Calculated properties

With harmonic transition-state theory on r2SCAN+rVV10//rev-vdW-DF2, we obtain for Si3H8* → SiH3SiHSiH3* + H* on Si-terminated RhSi(011) (MnP type, b < a < c) with 8.8 Cl nm⁻² preadsorbed (1.58 nm² cell) (remark: the same calculation in rev-vdW-DF2 missed its lab check on clean surfaces' barriers; an adsorbed state may be short-lived; the barrier may be far too high, as the path may not begin at the reactant's lowest pose; the layer rearranges into a higher form than its reference, and a lower one may exist; the barrier may be too low, as DFT didn't follow the whole path) a log10 of the reverse rate coefficient in s⁻¹ per surface site at 300 °C, for unit coverages of the reacting species of -6.4.
Calculations on the reaction CO* → C* + O* on Al/Co-terminated CoAl(110) precovered with 6.6 O per nm² (0.91 nm² cell) with harmonic transition-state theory on rev-vdW-DF2 (remark: this method missed its lab check on clean surfaces' barriers) yield a log10 of the reverse rate coefficient in s⁻¹ per surface site at 300 °C, for unit coverages of the reacting species of -0.3.
Calculations on the reaction Ti(CH3)2Cp2* → Ti(CH3)Cp2* + CH3* on Si/Ti-terminated C54-TiSi2(131) (axes a < b < c) with harmonic transition-state theory on optB88-vdW//rev-vdW-DF2 (remark: the same calculation in rev-vdW-DF2 missed its lab check on barriers; an adsorbate's ring lies on the surface, and has nearly left its metal; the barrier may be too low, as DFT didn't follow the whole path) yield a log10 of the reverse rate coefficient in s⁻¹ per surface site at 300 °C, for unit coverages of the reacting species of 1.7.
With harmonic transition-state theory on RPBE//rev-vdW-DF2, we obtain for the bond-breaking step HCHO* → HCO* + hydrogen adatom on rhodium (111) with a preadsorbed CO density of 9.9 nm⁻² (1.01 nm² cell) (remark: the barrier may be too high, as the path starts above the reactants' lowest state) a log10 of the reverse rate coefficient in s⁻¹ per surface site at 300 °C, for unit coverages of the reacting species of 5.7.
With harmonic transition-state theory on RPBE//rev-vdW-DF2, we obtain for the reaction Al(C2H5)3Cl* + TiCpCl2* → Ti(C2H5)CpCl2* + Al(C2H5)2Cl* on Al-terminated Al3Ti(110) (remark: a bond is so stretched that an adsorbate may be little more than its pieces; only an estimate, as no saddle converged) a log10 of the reverse rate coefficient in s⁻¹ per surface site at 300 °C, for unit coverages of the reacting species of 4.4.
Calculations on B–Br bond scission of BBr* to B* + Br* over Mo(111) with harmonic transition-state theory on RPBE//rev-vdW-DF2 (remark: no saddle, as the path falls straight to the products; a reactant or product has no intact minimum) yield a log10 of the reverse rate coefficient in s⁻¹ per surface site at 300 °C, for unit coverages of the reacting species of -31.6.
With harmonic transition-state theory on optB88-vdW//rev-vdW-DF2, we obtain for the reaction SiH4* + F* → SiH3* + HF* on Si-terminated IrSi(011) (axes b < a < c) precovered with 5.1 F per nm² (1.57 nm² cell) (remark: the same calculation in rev-vdW-DF2 missed its lab check on clean surfaces' barriers; the barrier may be too high, as the path starts above the reactants' lowest state; DFT didn't follow the whole path) a log10 of the reverse rate coefficient in s⁻¹ per surface site at 300 °C, for unit coverages of the reacting species of -5.6.
With harmonic transition-state theory on r2SCAN+rVV10//rev-vdW-DF2, we obtain for the reaction Hf(NH3)CpCl* → Hf(NH3)(Cp)* + Cl* on Hf/N-terminated HfN(100) (remark: the same calculation in rev-vdW-DF2 missed its lab check on barriers; a lower minimum than the products' lies just after the saddle) a log10 of the reverse rate coefficient in s⁻¹ per surface site at 300 °C, for unit coverages of the reacting species of 9.9.
With harmonic transition-state theory on RPBE//rev-vdW-DF2, we obtain for SiF4* → SiF3* + F* on Ir(100) a log10 of the reverse rate coefficient in s⁻¹ per surface site at 300 °C, for unit coverages of the reacting species of 6.3 and a base-10 logarithm of the reactive sticking coefficient at 300 °C of -14.8.
Calculations on the reaction Mo(NH3)P* → MoP* + NH3* on Mo/N-terminated β-Mo2N(001) with harmonic transition-state theory on RPBE//rev-vdW-DF2 (remark: the program warned about an electronic state) yield a log10 of the reverse rate coefficient in s⁻¹ per surface site at 300 °C, for unit coverages of the reacting species of 7.4.
Calculations on the reaction Ru(EtCp)(dmpd)* → Ru(CH3C(CH)CHC(CH2)CH3)(EtCp)* + H* on Ru(10-15) (dmpd: 2,4-dimethylpentadienyl) with harmonic transition-state theory on optB88-vdW//rev-vdW-DF2 (remark: the same calculation in rev-vdW-DF2 missed its lab check on barriers; an adsorbate's ring lies on the surface, and has nearly left its metal) yield a log10 of the reverse rate coefficient in s⁻¹ per surface site at 300 °C, for unit coverages of the reacting species of -2.4.
With harmonic transition-state theory on rev-vdW-DF2, we obtain for the conversion of H2O* and I* to HI* and OH* on the Si-terminated (210) facet of HfSi (unit cell with b < c < a) (remark: this method missed its lab check on barriers) a log10 of the reverse rate coefficient in s⁻¹ per surface site at 300 °C, for unit coverages of the reacting species of 10.5.
With harmonic transition-state theory on RPBE//rev-vdW-DF2, we obtain for the reaction Zr(CH3)2Cp2* → Zr(CH3)2(Cp)* + (Cp)* on Al-terminated D023-ZrAl3(110) (remark: the barrier may be far too high, as the path may not begin at the reactant's lowest pose; the saddle is mainly another motion than the bond's breaking) a log10 of the reverse rate coefficient in s⁻¹ per surface site at 300 °C, for unit coverages of the reacting species of -5.3 and a base-10 logarithm of the reactive sticking coefficient at 300 °C of -22.5.
With harmonic transition-state theory on r2SCAN+rVV10//rev-vdW-DF2, we obtain for the reaction Al(EtCp)(CH3)* → Al(CH3)* + (EtCp)* on Al-terminated NiAl(100) (remark: the same calculation in rev-vdW-DF2 missed its lab check on barriers) a log10 of the reverse rate coefficient in s⁻¹ per surface site at 300 °C, for unit coverages of the reacting species of -2.6.
Calculations on the surface reaction SiH2I2* → SiH2I* + I* over Si-terminated NiSi2(111) with a preadsorbed I density of 6.1 per nm² (1.15 nm² cell) with harmonic transition-state theory on RPBE//rev-vdW-DF2 yield a log10 of the reverse rate coefficient in s⁻¹ per surface site at 300 °C, for unit coverages of the reacting species of 9.4 and a base-10 logarithm of the reaction probability per incident gas molecule at 300 °C, if not blocked by the layer of -21.3.
Calculations on cleavage of Si3H8* into SiH3SiH2SiH2* + H* on a NbSi2(10-12) slab terminated by Si and pre-covered by 7.8 CH3O per nm² (1.53 nm² cell) with harmonic transition-state theory on optB88-vdW//rev-vdW-DF2 (remark: the same calculation in rev-vdW-DF2 missed its lab check on clean surfaces' barriers; the surface itself rearranges; the layer rearranges into a higher form than its reference, and a lower one may exist; the barrier may be too high, as the path starts above the reactants' lowest state) yield a log10 of the reverse rate coefficient in s⁻¹ per surface site at 300 °C, for unit coverages of the reacting species of 1.9.
With harmonic transition-state theory on rev-vdW-DF2, we obtain for the reaction Al(C2H5)(Cp)* → Al(Cp)* + C2H5* on Al-terminated Ni2Al3(10-11) (remark: this method missed its lab check on barriers; the barrier may be far too high, as the path may not begin at the reactant's lowest pose) a log10 of the reverse rate coefficient in s⁻¹ per surface site at 300 °C, for unit coverages of the reacting species of 4.8.
Calculations on the dissociation AlH* → Al* + H* on Al/Ru-terminated RuAl(110) with harmonic transition-state theory on optB88-vdW//rev-vdW-DF2 (remark: the same calculation in rev-vdW-DF2 missed its lab check on barriers) yield a log10 of the reverse rate coefficient in s⁻¹ per surface site at 300 °C, for unit coverages of the reacting species of 11.4.
With harmonic transition-state theory on r2SCAN+rVV10//rev-vdW-DF2, we obtain for the NH3* + I* → NH2* + HI* step on the (001) facet of the η2 phase of CuAl with Al/Cu termination, Miller indices referred to axes b < c < a (remark: the same calculation in rev-vdW-DF2 missed its lab check on barriers) a log10 of the reverse rate coefficient in s⁻¹ per surface site at 300 °C, for unit coverages of the reacting species of 9.4.
With harmonic transition-state theory on RPBE//rev-vdW-DF2, we obtain for the surface step MoO(OH)Cl2* + H* ⟶ MoOCl2* + H2O* on Mo5Si3(110) terminated by Si (remark: close to its periodic image, so may depend on the cell's size; the barrier may be far too high, as the path may not begin at the reactant's lowest pose; only an estimate, as no saddle converged) a log10 of the reverse rate coefficient in s⁻¹ per surface site at 300 °C, for unit coverages of the reacting species of 4.2.
Calculations on the reaction TaCl* → Ta* + Cl* on Si-terminated TaSi2(10-12) precovered with 5.2 Cl per nm² (1.53 nm² cell) with harmonic transition-state theory on optB88-vdW//rev-vdW-DF2 (remark: the same calculation in rev-vdW-DF2 missed its lab check on clean surfaces' barriers; the surface itself rearranges; the barrier may be too high, as the path starts above the reactants' lowest state; the saddle has no imaginary mode on a rigid slab; the layer rearranges into a higher form than its reference, and a lower one may exist; the barrier may be too low, as DFT didn't follow the whole path) yield a log10 of the reverse rate coefficient in s⁻¹ per surface site at 300 °C, for unit coverages of the reacting species of -5.6.
With harmonic transition-state theory on rev-vdW-DF2, we obtain for the elementary step SiH2* + * → SiH* + H* on tetragonal MoSi2(112) with Si termination (remark: this method missed its lab check on barriers; the surface itself rearranges) a log10 of the reverse rate coefficient in s⁻¹ per surface site at 300 °C, for unit coverages of the reacting species of 6.2.
With harmonic transition-state theory on r2SCAN+rVV10//rev-vdW-DF2, we obtain for the reaction Si2H6* → 2 SiH3* on Si-terminated PtSi(011) (axes b < a < c) precovered with 15.8 Si per nm² (1.58 nm² cell) (remark: the same calculation in rev-vdW-DF2 missed its lab check on clean surfaces' barriers; the surface itself rearranges; the layer rearranges into a lower form than its reference; the search may have missed a lower arrangement of the layer) a log10 of the reverse rate coefficient in s⁻¹ per surface site at 300 °C, for unit coverages of the reacting species of -9.7.
Calculations on hydrogen transfer to the surface (CH3CH(CH2)CH3* → CH3C(CH2)CH3* + H*) on θ-CuAl2(001) with Al termination and an initial N adatom density of 8.2 nm⁻² (1.46 nm² cell) with harmonic transition-state theory on rev-vdW-DF2 (remark: this method missed its lab check on clean surfaces' barriers; the surface itself rearranges; the layer rearranges into a higher form than its reference, and a lower one may exist; the layer rearranges into a lower form than its reference; the layer has a lower arrangement that the search missed; the search may have missed a lower arrangement of the layer; may include a further rebuilding of the surface) yield a log10 of the reverse rate coefficient in s⁻¹ per surface site at 300 °C, for unit coverages of the reacting species of 4.4.